Calculated properties

Formula & System & Functional & Remark & Result \\
\hline
bare Cu(100) & ordered monolayer of the thiol C12H10S (R-SH → RS* + ½ H2, R = biphenyl-4-yl), 4.51 molecules per nm², 2 per cell & optB88-vdW on rev-vdW-DF2 geometries & this kind of calculation missed its lab check; without the metal adatoms that real thiolates bind; such changes were mostly too negative; noisy by about 0.05 eV & change in work function after coating (Δφ) -1.28 eV \\
bare monoclinic HfO2(-111) & ordered monolayer of the alcohol C18H38O (R-OH → RO* + H*, R = octadecyl, H* on a surface anion), 4.58 molecules per nm², 2 per cell & optB88-vdW on rev-vdW-DF2 geometries & this kind of calculation missed its lab check; such changes were mostly too negative; protons moved, so the layer isn't quite the equation's product & coating-induced vacuum level shift without band bending -1.83 eV \\